Computed values

Compound, Space group, System, Theory, Remark, Result
beta-gallium oxide, No. 12, "Fe–Li defect pair (FeGa–LiGa), charge 0, spin 5/2, on the Ga site with 4 O at a mean 1.84 Å and the Ga site with 6 O at a mean 2.00 Å, about C1 symmetry, nucleus: Fe with 6 O at 1.73 to 2.11 Å, part of the defect and with the most spin", PBEsol on HSE06 geometries, "transition-metal guests' couplings missed their lab check; not a gapped ground state in this method; the orbital term is left out, and may be large", isotropic ⁵⁷Fe hyperfine coupling constant A_iso -12.0 MHz; axial component T of the ⁵⁷Fe hyperfine tensor (A∥ = a_iso + 2T) -3.76 MHz
amorphous HfF4, -, "ligand transfer F* + TiCl4 → Cl* + TiFCl3, which hands Cl to a top Hf atom (originally bonded to 6 F), 1.39 nm² cell", RPBE//r²SCAN+rVV10, r2SCAN+rVV10 missed its lab check on barriers; a higher saddle may lie on the way; a lower path may exist; one site of one small amorphous model, forward activation barrier starting from the adsorbed reactant -0.16 eV; saddle-point energy relative to the separated reactants 0.38 eV; reverse activation energy from the adsorbed products -0.07 eV
sphalerite-structure ZnS:Cd (33.3 at.% of cations), -, "cell and ions relaxed to zero stress, single Zn32Cd16S48 SQS cell", HSE06 on r²SCAN+rVV10 geometries, not checked against measurements, energy relative to the wurtzite phase -2.7 meV per formula unit
AlClF(a) → AlCl(a) + F(a) on the Al-terminated (100) face of NiAl, -, -, rev-vdW-DF2, -, "breaking Al-F bond distance at the TS 2.91 Å; abs(ν_imag) at the TS, rigid slab 68 cm^-1; net adsorbate charge at the transition state from Bader analysis -1.20 e; ΔZPE‡ (forward) -0.01 eV"
interfacial Ge dangling bond (Si₂Ge back-bonds) at SiO2 on unstrained Si0.5Ge0.5(001), -, "0.5 Å into the Si0.5Ge0.5 from interface 2, total charge -1, reaction: Ge-H + H in a bond of the channel → bare Ge + H2", r²SCAN + harmonic transition-state theory, one path at one site in one model; the bonds that change differ from those named; may include a change elsewhere in the stack; only H's modes are counted; no tunnelling; the same calculation in HSE06 missed its lab check, H/D KIE for the forward step at 125 °C 3.2; H/D KIE for the forward step at 400 °C 2.1; KIE (k_H/k_D) of the reverse reaction at 125 °C 2.8; KIE (k_H/k_D) of the reverse reaction at 400 °C 2.4
gas-phase dissociative ionization e⁻ + Nb(O)Et3 → Nb(O)Et2⁺ + C2H5 + 2 e⁻, -, -, PBE0-D3(BJ)//ωB97X-D3(BJ), not checked against measurements, thermodynamic threshold energy at 0 K 8.97 eV
"aminated monoclinic HfO2(001), with 3.8 bridging NH2 and 3.8 bridging OH per nm²", -, "F atom (bonded to B; accepting an H bond from N, accepting an H bond from O) of intact adsorbed BF3, coverage 0.95 per nm²", PBEsol ΔSCF on r²SCAN+rVV10 geometries, "not checked against measurements; the surface is metastable, as it has a lower form", F 1s core-level shift (CLS) from the line of F bound to B in gas-phase BF3 -4.10 eV
conversion of adsorbed CCCHCHO and adsorbed oxygen into adsorbed CCCHCO and adsorbed OH on Rh(100), -, -, optB88-vdW//rev-vdW-DF2, the same calculation in rev-vdW-DF2 missed its lab check, reaction barrier referenced to the separately adsorbed reactants 1.49 eV
sphalerite zinc selenide, -, "Fe interstitial (Fe_i), q = +1, S = 3/2, without phonon–carrier scattering, n_def = 1×10²⁰ cm⁻³", HSE06 (partly with r²SCAN force constants) + T-matrix and Boltzmann transport, the same calculation in r2SCAN missed its lab check on dopants that give free carriers; the defect's scattering is probably a little low; leaves out scattering by the defect's spin or reorientation, phononic thermal conductivity k_ph at 200 K 20.1 W/(m K); phononic thermal conductivity k_ph at 400 K 10.4 W/(m K); phononic thermal conductivity k_ph at 600 K 6.73 W/(m K)
reaction Co(acac)2* → Co(CH3C(O)CHC(CH2)O)(acac)* + H* on Co/Si-terminated CoSi(100) precovered with 2.6 N(CH3)2 per nm², -, "1.56 nm² cell, acac: acetylacetonate", harmonic transition-state theory on optB88-vdW//rev-vdW-DF2, "the same calculation in rev-vdW-DF2 missed its lab check on clean surfaces' barriers; may be too fast, as any rise to the separated fragments isn't counted", "log10 k_fwd (s⁻¹) at 200 °C 3.1; log10 k_fwd (s⁻¹) at 300 °C 4.6; log10 k_fwd (s⁻¹) at 400 °C 5.6; log₁₀ of the reaction probability per gas-surface collision at 300 °C, without blocking by the layer -1.7"
interstitial Ru in amorphous GeO2, -, "charge state +1, averaged over cells", DD-PBE0 on r²SCAN geometries, not checked against measurements; a learned potential made the glass; an electronic state is unsure, diffusion barrier for 10 Å of travel starting at the global-minimum site 2.22 eV
gas-phase silyl group transfer between CuI and SiHCl3 producing Cu(SiCl3) and HI, -, -, transition-state theory with Eckart tunneling on PW6B95-D3(BJ)//ωB97X-D3(BJ), not checked against measurements, log10(k_∞/cm³ molecule⁻¹ s⁻¹) at 100 °C -23.9; log10(k_∞/cm³ molecule⁻¹ s⁻¹) at 200 °C -21.6; log10(k_∞/cm³ molecule⁻¹ s⁻¹) at 300 °C -20.1; log10(k_∞/cm³ molecule⁻¹ s⁻¹) at 400 °C -19.1